First-principles data

[binary-encounter-Bethe (BEB) theory on Hartree-Fock orbitals with an ωB97M-V threshold] gaseous PI, name: phosphorus monoiodide (remark: not checked against measurements): total ionisation cross section σ_ion for 10 eV electrons = 0.380 Å², total ionisation cross section σ_ion for 12 eV electrons = 1.20 Å², total ionisation cross section σ_ion for 15 eV electrons = 3.02 Å², total ionisation cross section σ_ion for 20 eV electrons = 5.35 Å², total ionisation cross section σ_ion for 30 eV electrons = 7.89 Å², total ionisation cross section σ_ion for 50 eV electrons = 9.19 Å²
[ωB97M-V//ωB97X-D3(BJ)] fragmentation pathway [SnCl2(OH)]⁺ → SnCl(OH) + [Cl]⁺ (gas phase) (remark: not checked against measurements): 0 K dissociation energy = 6.27 eV
[GGA-PBEsol] P42/nmc-phase HfO2 with 3.12% Sn cation substitution and uncompensated vacancies on 3.12% of the O sites, zero pressure, one Hf31SnO62 SQS (remark: the same calculation in r2SCAN+rVV10 missed its lab check; the tetragonal cell has distorted in this method): energy difference from the polar Pca2_1 phase, E − E(Pca2_1) = 37.2 meV per formula unit
[PBE0-D3(BJ)//ωB97X-D3(BJ)] gas-phase dissociative electron attachment e⁻ + HfEt(NMe2)3 → HfEt(NMe2)2⁻ + NMe2 (remark: not checked against measurements): reaction threshold energy from thermochemistry at 0 K = 3.89 eV